Simulation summary

With r2SCAN+rVV10, we obtain for the band of the bend of OH bonded to Si (mixed with the Si-O stretch of OH bonded to Si; bend of CH bonded to two C and Hf; one mode per cell) at the reacting site after the step O-H* + HfCp2Me2 → O-Hf(C5H5)2Me* + CH4 on hydroxylated α-cristobalite SiO2(101) (single silanols, 4.9 OH/nm²) (lateral cell size 1.6 nm²) (remark: not checked against measurements; the product may have lower forms) an I_IR per cell (E ⊥ surface) of 150 km/mol.
With r2SCAN+rVV10, we obtain for the band of the bend of CH bonded to two C and Ru (mixed with the C-C stretch of CH bonded to two C and Ru; the 2nd highest in wavenumber of 7 such; 2 modes per cell) at the reacting site after the step RuCp2 → Ru(C5H5)* + C5H5* on pristine Ru(0001) slab (lateral cell size 1.0 nm²) (remark: not checked against measurements; the product may have lower forms) an I_IR per cell (E ⊥ surface) of 0.0 km/mol.
With r2SCAN+rVV10, we obtain for the band of the twist of BH2 bonded to Ge and Si (one mode per cell) at the reacting site after the step BH3(g) → BH2* + H* (at the two atoms of one dimer (bare Si and bare Ge)) on otherwise hydrogen-saturated 2×1 silicon (001) surface (lateral cell size 2.4 nm²) (remark: not checked against measurements; other bonds also changed, which the equation doesn't show; the product may have lower forms) an I_IR per cell (E ⊥ surface) of 0.0 km/mol.
With DFT (PBEsol), we obtain for the band of the Ta-O stretch of O bonded to Hf and Ta (one mode per cell) at the reacting site after the step O-H* + TaCl5 → O-TaCl4* + HCl on hydroxylated m-HfO2(-111) surface (OH coverage: 2.3 nm⁻² terminal, 2.3 nm⁻² bridging) (lateral cell size 1.3 nm²) (remark: not checked against measurements; the product may have lower forms) an I_IR per cell (E ⊥ surface) of 61 km/mol.
With DFT (PBEsol), we obtain for the band of the antisymmetric Si-O stretch of O bonded to Ga and Si (mixed with the Ga-O stretch of O bonded to Ga and Si; one mode per cell) at the reacting site after the step O-H* + O-SiH2(NEt2)* → (O)2SiH2* + HNEt2 (earlier: SiH2(NEt2)2 binds at O-H and loses NEt2 as HNEt2) on amorphous InGaZnO4 surface model (OH coverage = 6.9 nm⁻²) (lateral cell size 1.2 nm²) (remark: not checked against measurements; one small patch, and a learned potential made the glass; the product may have lower forms) an I_IR per cell (E ⊥ surface) of 3.6 km/mol.
With r2SCAN+rVV10, we obtain for the band of the skeletal bend at C bonded to O and Ru (mixed with the skeletal bend at Ru bonded to six C and N; 2 modes per cell) at the reacting site after the step Ru(dmbd)(CO)3 → Ru(dmbd)(CO)2* + CO (dmbd = 2,3-dimethylbutadiene) on β-phase Si3N4 (0001) surface with areal densities of 6.0 NH2/nm² and 6.0 NH/nm² (lateral cell size 1.5 nm²) (remark: not checked against measurements; the product may have lower forms; less sure, as it couples to atoms that were held) an I_IR per cell (E ⊥ surface) of 0.3 km/mol.
Calculations on the band of the rock of SiH2 bonded to C and Ge (mixed with the rock of CH3 bonded to Si; one mode per cell) at the reacting site after the step SiH3CH3(g) → SiH2CH3* + H* (at two bonded surface atoms (bare Ge and bare Ge)) on otherwise H-passivated (110) surface of Ge (lateral cell size 1.4 nm²) with DFT (PBEsol) (remark: not checked against measurements; the product may have lower forms) yield an I_IR per cell (E ⊥ surface) of 0.2 km/mol.
Calculations on the band of the symmetric C-H stretch of CH2 bonded to C and Ru (2 modes per cell) at the reacting site after the step Ru(dmbd)(CO)3 → Ru(dmbd)(CO)2* + CO (dmbd = 2,3-dimethylbutadiene) on hydroxylated α-Al2O3(0001), with 15.3 bridging OH per nm² (1.4 nm² cell) with DFT (PBEsol) (remark: not checked against measurements; the product may have lower forms) yield an I_IR per cell (E ⊥ surface) of 1.4 km/mol.